At the B3LYP-D4/C-PCM level, the first transition state in the aqueous oxidation of the Si-Si bond of Si(OH)-Si under the dimer of a nine-atom cage cut from Si(100) and capped with H (a cluster model of silicon) by HO2⁻ (3 further explicit waters, etchant at 1 mol/L, multistep oxidation; at this point: Si-O forms) shows a Si(central)–Si(leaving) bond length of 2.355 Å, an unsigned wavenumber of the imaginary mode of 101 cm^-1, an internuclear distance of the nascent Si–O bond of 2.322 Å and a forming bond–leaving group bond angle of 81 degrees.
According to B3LYP-D4/C-PCM, the first transition state in the aqueous oxidation of the Si-Si bond of Si(SiH3)(OH)2-SiH3 (a cluster model of silicon) by H2O2 with NH3 (3 further explicit waters, etchant at 1 mol/L, its parts already together, multistep oxidation; at this point: Si-O forms) has a Si(central)–Si(leaving) bond length of 2.353 Å, an unsigned wavenumber of the imaginary mode of 76 cm^-1, an internuclear distance of the nascent Si–O bond of 2.374 Å and a forming bond–leaving group bond angle of 83 degrees.
According to B3LYP-D4/C-PCM, the second intermediate in the aqueous cleavage of the Si-Si bond of SiF-Si across the dimer of a nine-atom cage cut from Si(100) and capped with H (a cluster model of silicon) by HF2⁻ (3 further explicit waters, etchant at 1 mol/L, associative path; at this point: with the bond broken and a new group on the center) has a Si(central)–Si(leaving) bond length of 4.745 Å.
According to B3LYP-D4/C-PCM, the second transition state in the aqueous oxidation of the Si-Si bond of SiH2(OH)-SiH2BH3⁻ (a cluster model of boron-doped silicon) by peracetic acid (3 further explicit waters, etchant at 1 mol/L, multistep oxidation; at this point: 2 Si-O bonds form, Si-Si breaks and O-O breaks) has a Si(central)–Si(leaving) bond length of 2.443 Å, an unsigned wavenumber of the imaginary mode of 490 cm^-1, an internuclear distance of the nascent Si–O bond of 2.876 Å and a forming bond–leaving group bond angle of 108 degrees.
According to ωB97X-D3(BJ), the gas-phase oxidative addition PtCl2(CO) + Si2H6 → Pt(SiH3)2Cl2(CO) (remark: a species has a lower, rearranged form) has an interatomic distance across the former Si–Si bond in the product of 2.83 Å, a MBO(Si···Si) in the product, broken bond of 0.28, a Pt-Si distance (shorter new bond in the product) of 2.35 Å, a Pt-Si Mayer bond order (shorter new bond in the product) of 0.74, a Pt-Si distance (longer new bond in the product) of 2.36 Å and a Pt-Si Mayer bond order (longer new bond in the product) of 0.74.
At the B3LYP-D4/C-PCM level, the first transition state in the aqueous oxidation of the Si-Si bond of Si(OH)3-SiH3 (a cluster model of silicon) by H2O2 with HF (3 further explicit waters, etchant at 1 mol/L, its parts already together, multistep oxidation; at this point: Si-O forms and H transfer) shows a Si(central)–Si(leaving) bond length of 2.362 Å, an unsigned wavenumber of the imaginary mode of 153 cm^-1, an internuclear distance of the nascent Si–O bond of 2.057 Å and a forming bond–leaving group bond angle of 83 degrees.
At the B3LYP-D4/C-PCM level, the second transition state in the aqueous oxidation of the Si-Si bond of SiH3-SiH3 (a cluster model of silicon) by H2O2 with F⁻ (3 further explicit waters, etchant at 1 mol/L, its parts already together, multistep oxidation; at this point: Si-O forms, Si-Si breaks, O-O breaks and H transfer) shows a Si(central)–Si(leaving) bond length of 2.441 Å and an unsigned wavenumber of the imaginary mode of 571 cm^-1.
At the ωB97X-D3(BJ) level, gaseous Si(SiH3)Cl⁺ (doublet, cation of: chloro(silyl)silicon) shows a Si–Si separation of 2.445 Å, a distance from central Si to ligand Cl of 1.975 Å and a Cl-Si-Si angle (at the central atom) of 111 degrees.
According to B3LYP-D4/C-PCM, the second intermediate in the aqueous cleavage of the Si-Si bond of SiH2(OH)-Si(SiH3)3 (a cluster model of silicon) by F⁻ (3 further explicit waters, etchant at 1 mol/L, associative path; at this point: with the bond broken and a new group on the center) has a Si(central)–Si(leaving) bond length of 4.418 Å, a Si–F bond distance (new bond) of 1.632 Å and an angle θ between the newly formed bond and the bond to the leaving group (LG) of 138 degrees.
According to B3LYP-D4/C-PCM, the first transition state in the aqueous oxidation of the Si-Si bond of SiH2(OH)-SiH3 (a cluster model of silicon) by HO2⁻ (3 further explicit waters, etchant at 1 mol/L, multistep oxidation; at this point: Si-O forms) has a Si(central)–Si(leaving) bond length of 2.345 Å, an unsigned wavenumber of the imaginary mode of 66 cm^-1, an internuclear distance of the nascent Si–O bond of 2.290 Å and a forming bond–leaving group bond angle of 78 degrees.
At the B3LYP-D4/C-PCM level, the second transition state in the aqueous oxidation of the Si-Si bond of Si(OH)3-SiH3 (a cluster model of silicon) by HO2⁻ (6 further explicit waters, etchant at 1 mol/L, multistep oxidation; at this point: Si-O forms, Si-Si breaks, O-O breaks and H transfer) shows a Si(central)–Si(leaving) bond length of 2.462 Å and an unsigned wavenumber of the imaginary mode of 475 cm^-1.
According to B3LYP-D4/C-PCM, the third transition state in the aqueous cleavage of the Si-Si bond of SiH(OSiH3)2-SiH3 (a cluster model of silicon's native oxide) by water (3 further explicit waters, in pure water, associative path; at this point: 2 H transfers) has a Si(central)–Si(leaving) bond length of 4.068 Å and an unsigned wavenumber of the imaginary mode of 586 cm^-1.
According to B3LYP-D4/C-PCM, the fourth transition state in the aqueous cleavage of the Si-Si bond of SiH3-SiH3 (a cluster model of silicon) by HF2⁻ (3 further explicit waters, etchant at 1 mol/L, associative path; at this point: 2 H transfers) has a Si(central)–Si(leaving) bond length of 4.745 Å and an unsigned wavenumber of the imaginary mode of 760 cm^-1.
At the ωB97X-D3(BJ) level, the transition state for gas-phase addition of Si2H6 to MoO2I2 to form MoO(SiH3O)(SiH3)I2 (S = 0 pathway) shows a breaking-bond distance r(Si–Si) of 2.62 Å, a MBO of the breaking Si–Si bond of 0.49, a distance between the Mo and Si atoms of the bond being made of 2.74 Å, a Mayer bond index for the forming Mo-Si bond of 0.54, a distance between the Si and O atoms of the bond being made of 2.13 Å and a Mayer bond index for the forming Si-O bond of 0.41.
According to B3LYP-D4/C-PCM, the first intermediate in the aqueous oxidation of the Si-Si bond of SiH2(OH)-Si(SiH3)3 (a cluster model of silicon) by H2O2 (3 further explicit waters, etchant at 1 mol/L, multistep oxidation; at this point: adduct) (remark: a structure keeps a stray imaginary mode) has a Si(central)–Si(leaving) bond length of 2.373 Å.
According to B3LYP-D4/C-PCM, the second transition state in the aqueous oxidation of the Si-Si bond of Si(OH)3-SiH3 (a cluster model of silicon) by H2O2 with H3O⁺ (3 further explicit waters, etchant at 1 mol/L, its parts already together, multistep oxidation; at this point: Si-O forms, Si-Si breaks, O-O breaks and 2 H transfers) has a Si(central)–Si(leaving) bond length of 2.457 Å and an unsigned wavenumber of the imaginary mode of 371 cm^-1.
According to ωB97X-D3(BJ), gaseous Si(SiH3)3⁻ (singlet, anion of: tris(silyl)silicon) has a Si-Si distance (center to ligand) of 2.323 Å and a Si-Si-Si angle (at the central atom) of 90 degrees.
At the B3LYP-D4/C-PCM level, the intermediate in the aqueous cleavage of the Si-Si bond of SiH2(OH)-SiH2F (a cluster model of silicon) by water (3 further explicit waters, in pure water, associative path; at this point: adduct) shows a Si(central)–Si(leaving) bond length of 2.297 Å.
According to B3LYP-D4/C-PCM, the intermediate in the aqueous oxidation of the Si-Si bond of Si(OH)F-Si on an edge of a ten-atom cage cut from silicon and capped with H, as on a (100) face (a cluster model of silicon) by peracetic acid (3 further explicit waters, etchant at 1 mol/L, multistep oxidation; at this point: adduct) has a Si(central)–Si(leaving) bond length of 2.372 Å.
According to B3LYP-D4/C-PCM, the second transition state in the aqueous cleavage of the Si-Si bond of SiH(SiH3)2-SiH3 (a cluster model of silicon) by F⁻ with NH4⁺ (3 further explicit waters, etchant at 1 mol/L, its parts already together, associative path; at this point: Si-O forms and Si-Si breaks) has a Si(central)–Si(leaving) bond length of 4.101 Å, an unsigned wavenumber of the imaginary mode of 70 cm^-1, an internuclear distance of the nascent Si–O bond of 3.173 Å and a forming bond–leaving group bond angle of 52 degrees.
According to B3LYP-D4/C-PCM, the second transition state in the aqueous cleavage of the Si-Si bond of Si(SiH3)F2-SiH3 (a cluster model of silicon) by water (helped by ethylenediamine) (3 further explicit waters, etchant at 1 mol/L, associative path; at this point: H transfer) has a Si(central)–Si(leaving) bond length of 2.354 Å and an unsigned wavenumber of the imaginary mode of 854 cm^-1.
At the B3LYP-D4/C-PCM level, the second transition state in the aqueous cleavage of the Si-Si bond of SiH2(OH)-Si(SiH3)2GeH3 (a cluster model of SiGe) by HF (3 further explicit waters, etchant at 1 mol/L, associative path; at this point: Si-Si breaks) shows a Si(central)–Si(leaving) bond length of 3.418 Å and an unsigned wavenumber of the imaginary mode of 50 cm^-1.
According to B3LYP-D4/C-PCM, the fourth transition state in the aqueous oxidation of the Si-Si bond of SiH(SiH3)F-SiH3 (a cluster model of silicon) by HO2⁻ (3 further explicit waters, etchant at 1 mol/L, multistep oxidation; at this point: Si-O forms, Si-Si breaks, O-O breaks and H transfer) has a Si(central)–Si(leaving) bond length of 2.471 Å and an unsigned wavenumber of the imaginary mode of 387 cm^-1.
At the B3LYP-D4/C-PCM level, the first transition state in the aqueous cleavage of the Si-Si bond of Si(SiH3)(OH)F-SiH3 (a cluster model of silicon) by OH⁻ (3 further explicit waters, etchant at 1 mol/L, associative path; at this point: Si-O forms and 2 H transfers) shows a Si(central)–Si(leaving) bond length of 2.352 Å, an unsigned wavenumber of the imaginary mode of 816 cm^-1, an internuclear distance of the nascent Si–O bond of 2.654 Å and a forming bond–leaving group bond angle of 77 degrees.